CsTlF3 (Fm-3m) | HSE06 | calculated Eg: 3.19 eV
Zn3Be4O7 (P21) | DD-RSH-CAM with spin-orbit coupling | calculated Eg: 6.96 eV
Rb2Sn2O3 (I213) | HSE06 | calculated Eg: 2.12 eV
Zn13InAsS13 (R3) | r2SCANh | calculated Eg: 2.56 eV
tetragonal thallium indium selenide | an optimally tuned hybrid with spin-orbit coupling | calculated Eg: 1.20 eV [experiment: band gap = 1.22 eV (single crystal, 300 K, indirect)]
Cs2TcO3F3 (P63mc) | HSE06 | calculated Eg: 4.63 eV
PbHfS3 (Pnma) | HSE06 | calculated Eg: 1.69 eV
InNbN2 (P63/mmc) | HSE06 | calculated Eg: 0.55 eV